DFT results

According to HSE06, a neutral V_Sc center (site 1 of 2) in rhombohedral MgSc2HfO6 (R3) (40-site supercell, all Δμ = 0 relative to the elemental phases) (remark: doubtful: it includes the strain energy of another functional's geometry) has a defect formation energy of 13.61 eV.
At the r2SCAN+D3(BJ) level, trigonal Nb2SiSSe (P3m1) shows a lattice constant a of 3.541 Å, a lattice constant c of 8.981 Å, a density of 5.531 g/cm³, a mean distance to the nearest neighbour of 2.530 Å and a mean distance from Se to its 3 nearest neighbours of 2.638 Å.
At the r2SCAN+rVV10 level, the trigonal MgPb2S2Se(11-20) surface (P3m1) (8.1 Å thick film) (remark: doubtful: it includes the strain energy of another functional's geometry) shows a surface energy of 0.47 J/m².
According to r2SCAN-L, monoclinic WSnS2Se2 (Cm) (remark: doubtful: it includes the strain energy of another functional's geometry) has an energy of formation of -0.30 eV per atom.